We ran r²SCAN+rVV10 on the reaction O-TaCl4* + H2O → O-TaCl3(OH)* + HCl (co-reactant's ligand exchange; following O-H* + TaCl5 → O-TaCl4* + HCl; the grafted Ta is bonded to one O and one OH of the surface) on OH-terminated amorphous InGaZnO4 (6.9 OH/nm²) (1.16 nm² cell) (remark: one patch of a glass that a learned potential made) and found that its zero-point energy correction to the transition-state energy relative to the separated reactants is 0.09 eV and its zero-point vibrational energy (ZPVE) correction to the reaction energy between separated reactants and separated products is -0.07 eV.
We ran PBE0-D3(BJ)//ωB97X-D3(BJ) on I⁻ formation from gas-phase SbI by electron attachment with loss of atomic Sb (remark: not checked against measurements) and found that its thermochemical threshold at 0 K is -0.78 eV.
We ran r²SCAN+rVV10 + spin-orbit coupling on N_Se in free-standing monolayer Janus 2H-MoSSe (remark: such values missed their lab check) and found that its trap level E_t − E_v (+/0) is -0.15 eV, its trap depth E_c − E_t (+/0) is 1.75 eV, its (+1/0) charge transition level relative to the vacuum level is -5.96 eV, its trap level E_t − E_v (0/-) is 0.78 eV, its trap depth E_c − E_t (0/-) is 0.82 eV and its (0/-1) charge transition level relative to the vacuum level is -5.04 eV.
When NI3⁻(g) → NI2(g) + I⁻(g) is calculated with ωB97M-V//ωB97X-D3(BJ) (remark: not checked against measurements), the ΔE_diss(0 K) is 0.49 eV.
We ran DFT-HSE06 on Cl on C's site in C (Fd-3m) (charge -1, spin 1, about C2v symmetry, nucleus: C with 4 C at 1.53 to 1.59 Å, 3.7 Å from the atom with the most spin, mean of 2 alike) and found that its ¹³C hyperfine A-tensor eigenvalue closest to zero is 14.6 MHz, its intermediate-magnitude principal value of the ¹³C hyperfine tensor is 14.7 MHz, its principal ¹³C hyperfine coupling constant of largest magnitude is 16.2 MHz and its part of the ¹³C hyperfine constant a_iso due to core-electron spin polarization is 0.12 MHz.
We ran rev-vdW-DF2 on an adlayer of (CH3)3CN on N-terminated ε-TaN(10-11) (1.96 nm² cell) (remark: a forced packing, past saturation) and found that its work function at a coverage of 4.1 per nm² is 3.56 eV and its mean Bader charge per adsorbate at 4.1 per nm² is -0.84 e.
When the reaction W(CO)6 → W(CO)5* + CO on a-Si3N4 surface bearing 4.3 NH2 groups and 4.3 NH groups per nm² (1.16 nm² cell) is calculated with r²SCAN+rVV10 (remark: one patch of a glass that a learned potential made; the slab has a lower form), the d_TS(W–N) of the bond formed in the reaction is 2.79 Å, the d_TS(W–C) of the bond cleaved in the reaction is 2.59 Å, the lower bound for the imaginary normal-mode frequency of the first-order saddle point is 140 1/cm and the zero-point energy correction to the transition-state energy relative to the separated reactants is 0.00 eV.
When platinum incorporated on the gallium sublattice in alpha-Ga2O3 (R-3c) is calculated with DFT-HSE06 (remark: a lower state may be missing), the no-phonon line energy for hole trapping by the defect in charge state 0 is 3.85 eV, the reorganisation energy λ for hole capture by a centre of charge 0 is 1.48 eV, the mean energy of the phonons coupled to hole capture by a centre of charge 0 is 63 meV, the S (Huang–Rhys, lower bound) for h⁺ capture at q = 0 is 23.6, the classical barrier ΔE_b for non-radiative hole capture in the 0 charge state is 0.94 eV and the peak photon energy emitted if hole capture by the 0 charge state is radiative is 2.37 eV.